Computed values

Task: estimate the PBEsol result for a neutral Al vacancy in CoCu6Al (P4/mmm) (32-atom cell, from the pure elements).
Answer: formation energy 2.01 eV

Q: What does HSE06 give for the neutral point defect As_Ga (site 1 of 2) in ordered In0.25Ga0.75As (#25) (32-atom cell, from the pure elements) (remark: doubtful: it includes the strain energy of another functional's geometry)?
A: The formation energy is 2.46 eV.